Calculated properties

Crystal  Space group  System  Method  Result
orthorhombic Mo2C(011) surface  #58  slab: large  RPBE  ΔE_H (RPBE) -0.43 eV
rhombohedral Ba2P  #166  -  r2SCAN  bulk modulus B_0 14 GPa